DFT-r2SCAN run on hexagonal Ti₂Mn₃Ge (space group P6₃/mmc) finished: permittivity at 633 nm (ε1) = -0.16, permittivity at 633 nm (ε2) = 24
DFT-r2SCAN run on orthorhombic Sc₅TaIr₆ (space group Immm) finished: permittivity at 633 nm (ε1) = -1.9, permittivity at 633 nm (ε2) = 17
DFT-r2SCAN run on Rh4Sn5 (space group Fmmm) finished: permittivity at 633 nm (ε1) = -1.6, permittivity at 633 nm (ε2) = 22
DFT-r2SCAN run on hexagonal SnTaS₂ (space group P6̄m2) finished: permittivity at 633 nm (ε1) = -2.3, permittivity at 633 nm (ε2) = 10
DFT-r2SCAN run on Sr2Au3Al4Sb (space group P-4m2) finished: permittivity at 633 nm (ε1) = -2.3, permittivity at 633 nm (ε2) = 12
DFT-r2SCAN run on tetragonal Ba₂Ag₃AuIn₄ (space group P4̄m2) finished: permittivity at 633 nm (ε1) = -13, permittivity at 633 nm (ε2) = 13
DFT-r2SCAN run on Ta2Co3P (space group P63/mmc) finished: permittivity at 633 nm (ε1) = -3.3, permittivity at 633 nm (ε2) = 22
DFT-r2SCAN run on tetragonal SmCuGa₃ (space group I4mm) finished: permittivity at 633 nm (ε1) = 4.8, permittivity at 633 nm (ε2) = 32
DFT-r2SCAN run on Mg3TiPt2 (space group Fd-3m) finished: permittivity at 633 nm (ε1) = -2.3, permittivity at 633 nm (ε2) = 27
DFT-r2SCAN run on BaRhInSn (space group R3m) finished: permittivity at 633 nm (ε1) = -3.1, permittivity at 633 nm (ε2) = 12
DFT-r2SCAN run on tetragonal ScMn₂Ni₉ (space group P4/mmm) finished: permittivity at 633 nm (ε1) = 9.3, permittivity at 633 nm (ε2) = 30
DFT-r2SCAN run on TaNb2Rh (space group Ama2) finished: permittivity at 633 nm (ε1) = -5.3, permittivity at 633 nm (ε2) = 37
DFT-r2SCAN run on tetragonal Sc₂IrPt₃Sn₄ (space group P4̄m2) finished: permittivity at 633 nm (ε1) = 0.25, permittivity at 633 nm (ε2) = 23
DFT-r2SCAN run on NdRh3C (space group Pm-3m) finished: permittivity at 633 nm (ε1) = 16, permittivity at 633 nm (ε2) = 20
DFT-r2SCAN run on cubic ordered Ba₀.₅Sr₀.₅B₆ (space group Fm3̄m) finished: permittivity at 633 nm (ε1) = 12, permittivity at 633 nm (ε2) = 0.63
DFT-r2SCAN run on PdPt3Al4 (space group R3) finished: permittivity at 633 nm (ε1) = -1.4, permittivity at 633 nm (ε2) = 19
DFT-r2SCAN run on orthorhombic Ba₃Mg₂In (space group Cmmm) finished: permittivity at 633 nm (ε1) = -6.1, permittivity at 633 nm (ε2) = 13
DFT-r2SCAN run on trigonal Y₃P₂Se (space group P3̄m1) finished: permittivity at 633 nm (ε1) = 5.8, permittivity at 633 nm (ε2) = 1.3
r2SCAN+rVV10 run on tetragonal Fr₃Cu₂Br₇ (space group I4/mmm) finished: permittivity at 633 nm (ε1) = 0.47, permittivity at 633 nm (ε2) = 1.1
DFT-r2SCAN run on orthorhombic Ca₂Rh₅B₄ (space group Fmmm) finished: permittivity at 633 nm (ε1) = -1.5, permittivity at 633 nm (ε2) = 18
DFT-r2SCAN run on YIn2Ga (space group P4/mmm) finished: permittivity at 633 nm (ε1) = -13, permittivity at 633 nm (ε2) = 29
DFT-r2SCAN run on tetragonal CaZn₄Si₃ (space group P4/mmm) finished: permittivity at 633 nm (ε1) = 11, permittivity at 633 nm (ε2) = 30
DFT-r2SCAN run on orthorhombic Sr₂Cu₅Ga₄ (space group Fmmm) finished: permittivity at 633 nm (ε1) = -6.3, permittivity at 633 nm (ε2) = 17
DFT-r2SCAN run on cubic Y₄Ir₇Si₆ (space group Im3̄m) finished: permittivity at 633 nm (ε1) = 20, permittivity at 633 nm (ε2) = 11